Calculated properties

Q: What does DFT (LDA) give for PbB2HfO6 (R-3)?
A: The volume is 12 Å³ per atom.

Task: estimate the AM05 result for NaLa₂CsTe₄ (P2/m).
Answer: volume 40 Å³ per atom

Q: What does PET-MAD-S 1.6+D3(BJ) (machine-learned potential) give for RbKO₂ (C2/c)?
A: The volume is 20 Å³ per atom.

Task: estimate the DFT-PBEsol result for Li4Cl3Br (Pm-3m) (+1.2% biaxial strain in the (001) plane).
Answer: volume 17 Å³ per atom